Simulation summary

Crystal; Space group; Case; Theory; Remark; Result
Ba2Y2AgAuTe6; Amm2; -; GGA-PBEsol; -; "hole mass (harmonic mean over directions) 0.254 m_e; median energy of the optical transitions 3.552 eV; energy of mixing from BaYAgTe3 and BaYAuTe3 in the Cmcm structure -0.242 meV/atom"
Rb; -; (001)-oriented film, ~11 Å thick, outermost Rb replaced by In; GGA-PBEsol; doubtful; density of states within about 0.2 eV of the Fermi level 1.020 states/eV per atom
TiNiSi-type CoMnGe(001); -; 10.5 Å thin film; r²SCAN; -; work function 4.52 eV
orthorhombic Hg2Cd3S4Te; Imm2, No. 44; -; PET-OMat-S (machine-learned potential); -; formation energy -0.40 eV/atom
triclinic V2Nb2ZrHf3N8; P1, No. 1; -; GGA-PBEsol; -; formation energy -1.53 eV/atom
triclinic Zr2CuNaF11; P-1, No. 2; neutral sodium-on-zirconium antisite defect, 30-site supercell, all Δμ = 0 relative to the elemental phases; r²SCAN+rVV10; doubtful; formation energy 13.70 eV
monoclinic TiZrMg2N4; P2/m, No. 10; phosphorus dopant on a nitrogen site (next to 3 Mg, 1 Ti and 2 Zr), sublattice concentration 1/16; LDA; doubtful: it includes the strain energy of another functional's geometry; substitution energy 4.11 eV
FeAl6Ge2; P-62m; (10-10) surface, 11.7 Å film; WC; -; density of states within about 0.2 eV of the Fermi level 0.252 states/eV per atom
monoclinic Ga5InTe3Se3; Cm, No. 8; 2D form, thickness 1 layer; LDA; doubtful; electron affinity 3.65 eV
orthorhombic Cu2Co5(100); Immm, No. 71; 4.9 Å thin film; r²SCAN; doubtful; spin polarisation near the Fermi level -60.85 %
tetragonal NbTa7(100); I4/mmm, No. 139; 9.3 Å thin film; vdW-DF2; doubtful: it includes the strain energy of another functional's geometry; surface energy 1.97 J/m2
monoclinic NiRh3B2(100); C2/m, No. 12; 16.4 Å thin film; HSE; -; density of states within about 0.2 eV of the Fermi level 0.502 states/eV per atom